DFT results

Task: estimate the PBE result for a N_O center (next to 3 Al and 1 Ga) in β-GaAlO3 in C2/m (N doping level: 16.7%).
Answer: net spin magnetization integrated over the cell 1 Bohr magnetons and maximum local spin moment 0.471 Bohr magnetons

Task: estimate the AM05 result for a neutral Vac_Br center in CsLuAsBr in P-6m2 (32-atom supercell) (remark: doubtful).
Answer: net spin magnetization integrated over the cell 0.778 Bohr magnetons and maximum local spin moment 0.033 Bohr magnetons

Q: What does PBE give for an In_Sr center in fluorite-type SrF2 (substitution level 1/8)?
A: The net spin magnetization integrated over the cell is 1 Bohr magnetons and the maximum local spin moment is 0.408 Bohr magnetons.

Task: estimate the LDA result for Fe substituting for Zn in wurtzite ZnSe in P63mc (under +2% of biaxial strain in the (0001) plane, 25% Fe).
Answer: net spin magnetization integrated over the cell 4 Bohr magnetons and maximum local spin moment 3.577 Bohr magnetons

Q: What does r2SCAN give for a Mn_Zn center (site 2 of 3) in MgZnO2 in Cm (substitution level 1/6)?
A: The net spin magnetization integrated over the cell is 5 Bohr magnetons and the maximum local spin moment is 3.949 Bohr magnetons.

Task: estimate the PBEsol result for a neutral Vac_N center (next to 1 Ge and 3 Sn) in GeSn5N8 in F-43m (28-atom supercell) (remark: doubtful).
Answer: net spin magnetization integrated over the cell 0.405 Bohr magnetons and maximum local spin moment 0.052 Bohr magnetons

Task: estimate the PBE result for a B_C center in natrite (Na2CO3) (B doping level: 25%).
Answer: net spin magnetization integrated over the cell 0.974 Bohr magnetons and maximum local spin moment 0.272 Bohr magnetons

Q: What does LDA give for a Sc_Sn center in SnSi3C4 in P3m1 (ε_biaxial = +1.5%, strain plane (0001) in the ordered-cell basis, doping level 1/4) (remark: doubtful: the moment doesn't fit the electron count, so bands are partly filled on this k-mesh)?
A: The net spin magnetization integrated over the cell is 0.582 Bohr magnetons and the maximum local spin moment is 0.068 Bohr magnetons.

Task: estimate the r2SCAN+D3(BJ) result for a neutral As vacancy (site 4 of 5) in Ga4AlAs5 in R3m (40-atom cell) (remark: doubtful).
Answer: net spin magnetization integrated over the cell 0.926 Bohr magnetons

Task: estimate the PBEsol+D3(BJ) result for an As_Ge center (site 5 of 6) in Sn5SiGe6 in P3m1 (As doping level: 5.56%) (remark: doubtful).
Answer: net spin magnetization integrated over the cell 0.001 Bohr magnetons and maximum local spin moment 0.000 Bohr magnetons

Task: estimate the r2SCAN result for an As_S center in spinel CdAl2S4 in Fd-3m (As doping level: 12.5%) (remark: doubtful).
Answer: net spin magnetization integrated over the cell 0.487 Bohr magnetons and maximum local spin moment 0.115 Bohr magnetons

Q: What does PBE give for Al substituting for Si (6-fold site) in γ-Si3N4 in Fd-3m (1 in 12) (remark: doubtful: the moment doesn't fit the electron count, so bands are partly filled on this k-mesh)?
A: The net spin magnetization integrated over the cell is 0.507 Bohr magnetons and the maximum local spin moment is 0.033 Bohr magnetons.

Q: What does PBE give for a neutral Li_i center in KSn2Cl5 in Fmmm (32-atom supercell) (remark: doubtful)?
A: The net spin magnetization integrated over the cell is 1 Bohr magnetons.

Q: What does LDA give for a neutral H_i center in Hf4TiS10 in P-1 (30-atom supercell) (remark: doubtful)?
A: The net spin magnetization integrated over the cell is 0.002 Bohr magnetons and the maximum local spin moment is 0.000 Bohr magnetons.

Task: estimate the PBEsol result for an In_Hg center (next to 3 Sb) in K2Hg2BiSb in P-6m2 (substitution level 1/8) (remark: doubtful: the moment doesn't fit the electron count, so bands are partly filled on this k-mesh).
Answer: net spin magnetization integrated over the cell 0.531 Bohr magnetons and maximum local spin moment 0.052 Bohr magnetons

Q: What does PBE give for a N_O center (next to 1 W) in WMoO6 in P4mm (N doping level: 8.33%)?
A: The net spin magnetization integrated over the cell is 1 Bohr magnetons and the maximum local spin moment is 0.440 Bohr magnetons.